DFT results

r²SCAN predicts that Sc2MnCdC in P4/mmm (remark: not the ground state; doubtful) has a ΔH$_f$ of -0.37 eV atom⁻¹. r²SCAN predicts that Ag12 Al5 Sn1 in P-62m has a ΔH$_f$ of -0.01 eV atom⁻¹. optB88-vdW predicts that kotulskite (palladium monotelluride) in P6$_3$/mmc has a ΔH$_f$ of -0.25 eV atom⁻¹. In the lab, it shows a formation enthalpy of -9 kcal/mol, or -0.195 eV/atom (298 K). LDA predicts that Ag2 Co2 Cu1 Ru1 in C2/m (remark: doubtful: it includes the strain energy of another functional's geometry) has a ΔH$_f$ of 0.46 eV atom⁻¹. r²SCAN predicts that F6 K2 Na1 U1 in Fm-3m (remark: doubtful: it includes the strain energy of another functional's geometry) has a ΔH$_f$ of -3.20 eV atom⁻¹. PET-OMat-S (machine-learned potential) gives Fe3 Gd4 Mn1 Si4 in I-42m a ΔH$_f$ of -0.59 eV atom⁻¹. rVV10 predicts that Co2 Cu3 Pt3 in Pm (remark: doubtful: it includes the strain energy of another functional's geometry) has a ΔH$_f$ of 0.03 eV atom⁻¹. GGA-PBEsol gives Hg2 Pb2 Se1 Te3 in P-4m2 a ΔH$_f$ of -0.09 eV atom⁻¹. SCAN predicts that O3 Pd1 Sr1 in P6$_3$/mmc has a ΔH$_f$ of -1.68 eV atom⁻¹. rev-vdW-DF2 predicts that UAu2 in Cmmm (remark: doubtful: it includes the strain energy of another functional's geometry) has a ΔH$_f$ of -0.29 eV atom⁻¹. PET-OMat-S (machine-learned potential) predicts that Pt8 Zr1 in I4/mmm has a ΔH$_f$ of -0.52 eV atom⁻¹. MACE-MPA-0 (machine-learned potential) predicts that Ag1 Al3 Fe2 in P4/mmm has a ΔH$_f$ of -0.26 eV atom⁻¹. HSE predicts that Bi2 Hf6 Ni1 in P-62m has a ΔH$_f$ of -0.33 eV atom⁻¹. PET-MAD-S 1.6 (machine-learned potential) gives La2Pt4InSn3 in P-4m2 a ΔH$_f$ of -0.97 eV atom⁻¹. rMS-RPBEl predicts that Cu1 Ni5 Sb2 in I4/mmm (remark: doubtful: it includes the strain energy of another functional's geometry) has a ΔH$_f$ of -0.12 eV atom⁻¹. r²SCAN predicts that Al3 Nb1 Ru4 in I4/mmm has a ΔH$_f$ of -0.73 eV atom⁻¹. MS-B86bl predicts that Ag1 Nb1 in P4/nmm has a ΔH$_f$ of 0.22 eV atom⁻¹. PET-OMat-S (machine-learned potential) predicts that Pt4GeSi in P4/mmm has a ΔH$_f$ of -0.56 eV atom⁻¹. r²SCAN gives Cr1 Ni2 in Pnma a ΔH$_f$ of 0.16 eV atom⁻¹. SevenNet-l3i5 (machine-learned potential) predicts that Al1 Ba2 O4 in I4/mmm has a ΔH$_f$ of -2.54 eV atom⁻¹. r²SCAN gives Al5 Ga3 N7 Sb1 in P3m1 a ΔH$_f$ of -1.04 eV atom⁻¹. MACE-MPA-0 (machine-learned potential) predicts that Ni3AuSn2 in P6/mmm (P6/mmm order with 33% unlike pairs) has a ΔH$_f$ of -0.14 eV atom⁻¹. r²SCAN gives Ge3 Pu1 in Pm-3m (remark: not the ground state) a ΔH$_f$ of -0.40 eV atom⁻¹. vdW-DF2 predicts that H6 Li3 Ni1 in C2/m (remark: doubtful: it includes the strain energy of another functional's geometry) has a ΔH$_f$ of -0.31 eV atom⁻¹.